DFT results

CoZr4P (P4/mcc, tetragonal), Al replacing Co (AlCo), 1/4 substitution | MACE-MPA-0 (machine-learned potential) | substitution energy: -0.19 eV
ordered Sc2S0.5Se2.5 (C2/m, monoclinic), neutral S-on-Se antisite defect (SSe) (site 1 of 3), 30 atoms/cell | LDA | density of states within about 0.4 eV of the Fermi level: 0.187 states/eV per atom
ZnZr2Si (010) surface (Amm2, orthorhombic), 5.7 Å thick layer | r²SCAN | surface energy: 2.25 J/m²
WSi3O8 (Immm, orthorhombic) | SOGGA | volume: 8.7 Å³ per atom
Tl2SrO2 (R-3m, rhombohedral), Hg replacing Tl (HgTl), 1/14 substitution | r2SCAN+rVV10 | calculated widest gap near the Fermi level: 1.154 eV | calculated gap between filled and empty levels: 0.493 eV
AlSr3O (Pm-3m, cubic) | vdW-DF3-opt2 | volume: 27.0 Å³ per atom
Nb5Si2P (Fmmm, orthorhombic) | BEEF-vdW | density of states within about 0.4 eV of the Fermi level: 0.529 states/eV per atom
WFe5Si4 (110) surface (P4/mmm, tetragonal), 7.7 Å thick layer | r²SCAN | density of states within about 0.2 eV of the Fermi level: 0.601 states/eV per atom
Ir2Mo5Ti (P-4m2, tetragonal), neutral Ti vacancy defect (VTi), 32 atoms/cell | r²SCAN | mean outward shift of the defect site's first shell of neighbours: -0.048 Å | largest shift of a host atom: 0.138 Å
Pt4Sn (Imma) | PET-MAD-S 1.6 (machine-learned potential) | formation energy: -0.25 eV per atom
anti-PbCl2-type Cs2S, neutral Kr interstitial (Kr(i)), supercell size: 48 atoms, chemical potential limit: Cs-rich | r2SCAN+SOC (remark: doubtful: it includes the strain energy of another functional's geometry) | formation energy: 1.36 eV
GaCoMnNb (110) surface (F-43m, cubic), 4.2 Å thick layer | r²SCAN (remark: doubtful) | work function: 4.47 eV
Rh3W (P6_3/mmc, hexagonal), In replacing Rh (InRh), 1/18 substitution | LDA (remark: doubtful: the average over energy may be far from the value at the Fermi level itself, and can even change the other way) | density of states within about 0.4 eV of the Fermi level: 0.717 states/eV per atom
Y3Co3In (Cmcm), Sn substituting for In, 1 in 6 | r2SCAN+rVV10 | density of states within about 0.4 eV of the Fermi level: 0.834 states/eV per atom | spin polarisation near the Fermi level: -26.80 % | net spin moment of the cell: 13.14 μB | largest spin moment on one atom: 1.314 μB
CaLa2Ni2 (Cmmm) | PBEsol (remark: without LO-TO splitting) | highest zone-center phonon: 157 cm⁻¹
V3Ta4 (P6/mmm, hexagonal), neutral vanadium-on-Ta antisite defect (14-fold site), 28 atoms/cell | HSE06 | density of states within about 0.4 eV of the Fermi level: 0.725 states/eV per atom